hcp elemental ruthenium, substitutional Mn (Mn_Ru), substitution level 1/36
functional: r²SCAN
mean density of states in a window of roughly ±0.4 eV centred on EF: 0.768 states/eV per atom

AlGa5InAs7 (R3m), neutral As vacancy defect (Vac_As) (site 4 of 7), supercell size: 42 atoms
functional: AM05
theoretical HOMO-LUMO gap: 0.000 eV

wurtzite magnesium telluride (P63mc), Y atom occupying a Mg lattice site (Y_Mg), substitution level 1/24
functional: mBEEF
total magnetic moment per cell: 1 Bohr magnetons
max. atomic spin moment ms: 0.527 Bohr magnetons

RuCoNiAl (I-4m2)
functional: PBEsol
formation enthalpy: -0.17 eV atom⁻¹

Zn2Mg9Sr3 (Immm), neutral Sr vacancy defect (Vac_Sr) (17-fold site), relative to the pure elements, supercell of 42 atoms
functional: PBEsol
remark: doubtful
formation enthalpy: 1.55 eV

Co4Fe5Ge(100) surface (C2/m), 11.5 Å thin film
functional: PBEsol
mean density of states in a window of roughly ±0.2 eV centred on EF: 0.741 states/eV per atom
electron spin polarization in an energy window around EF: -38.30 %
max. atomic spin moment ms: 2.911 Bohr magnetons

Cs2SiH6 (P-3m1)
functional: PBEsol
elastic Debye temperature θD: 231.8 K

WTa4C2N3 (P3m1), neutral W vacancy defect (Vac_W), relative to the pure elements, supercell of 40 atoms
functional: r2SCAN+SOC
formation enthalpy: 5.13 eV

Mn2FePt3Ni6 (P4/mmm), Co substituting for Ni (next to 4 Mn, 4 Ni and 4 Pt), 1 in 24
functional: r²SCAN
mean density of states in a window of roughly ±0.4 eV centred on EF: 0.546 states/eV per atom
electron spin polarization in an energy window around EF: -34.23 %
total magnetic moment per cell: 63.24 Bohr magnetons
max. atomic spin moment ms: 3.727 Bohr magnetons

Mo2WGe4Si2(010) surface (Fmm2), 12.1 Å thin film
functional: r²SCAN
theoretical energy band gap: 0.00 eV

Co2Mn2SiGe (Pmn21)
functional: GAM
remark: doubtful: it includes the strain energy of another functional's geometry
formation enthalpy: -0.44 eV atom⁻¹

rhombohedral barium metatitanate, Sr atom occupying a Ti lattice site (Sr_Ti), substitution level 1/7
functional: r²SCAN
theoretical largest Eg near the Fermi energy: 3.040 eV
theoretical HOMO-LUMO gap: 0.000 eV
experiment: undoped BaTiO3 (P4mm): band gap = 3.15 eV